DFT results

orthorhombic Ga4NP2Bi (space group Pmm2) by DFT (PBEsol) -> lowest zone-centre optic mode frequency (negative when imaginary) 38.21 cm-1
NiAs-type niobium monosulfide, +2% uniaxial strain along [1-100], other dimensions held by HISS (remark: without LO-TO splitting) -> highest optical phonon frequency at Γ 386 cm-1